First-principles data

- (001)-oriented polar orthorhombic ZrO2 (space group Pca2_1) between short-circuited titanium-terminated TiN(111) electrodes, 8 cation planes thick, rock-salt TiN strained to fit the film, abrupt single-domain model, polarization counted from cubic fluorite, with 1 O removed for each outermost cation at its top interface, polarized away from the top interface: RPBE on r²SCAN+rVV10 geometries (remark: the same calculation in HSE06 missed its lab check; a band edge is near the Fermi level in r2SCAN+rVV10, so carriers may spill into the film; electrons in the film probably pin an interface's barrier) electron barrier (interface that the polarization points away from) 0.97 eV, electron barrier (interface that the polarization points toward) 0.25 eV, hole barrier (interface that the polarization points away from) 3.01 eV, hole barrier (interface that the polarization points toward) 3.73 eV
- wurtzite Al0.67Sc0.33N(0001) film sandwiched between two Mo(110) electrodes under short-circuit boundary conditions, 8 cation planes thick, ordered alloy with zigzag chains of the rarer cation, bcc Mo strained to fit the film, abrupt single-domain model, with W in place of the metal of the electrode's first plane at its top interface, polarized away from the top interface: PBEsol on r²SCAN+rVV10 geometries (remark: the same calculation in HSE06 missed its lab check) electron barrier (interface that the polarization points away from) 0.78 eV, electron barrier (interface that the polarization points toward) 1.17 eV, hole barrier (interface that the polarization points away from) 2.07 eV, hole barrier (interface that the polarization points toward) 1.68 eV
- short-circuited Pt(111)/Hf0.5Zr0.5O2(111)/Pt(111) capacitor with the film in the ferroelectric Pca2_1 phase, single-domain ordered-alloy film of 10 cation layers, abrupt interfaces, fcc-Pt coherently strained to the film, cubic fluorite as the polarization reference: PBEsol on r²SCAN+rVV10 geometries (remark: the same calculation in HSE06 missed its lab check; an electrode reconstructed) electron barrier (interface that the polarization points away from) 2.12 eV, electron barrier (interface that the polarization points toward) 2.10 eV, hole barrier (interface that the polarization points away from) 1.90 eV, hole barrier (interface that the polarization points toward) 1.92 eV